Computed values

According to rev-vdW-DF2, a bilayer of α-In2Se3-type In2S3 (fourfold side up) on α-In2Se3-type In2S3 (fourfold side down) in AbBcA AcBbA stacking (under a vertical pressure of 4 GPa, sites lettered from the bottom, anions in capitals) (remark: not checked against measurements; a layer's own planes slip at some shifts, so it may keep its form only by symmetry) has an energy (enthalpy) relative to AbBcA BaCcB stacking of 351.27 meV per unit cell and a distance from the top atomic plane of the lower layer to the bottom atomic plane of the upper layer of 3.232 Å.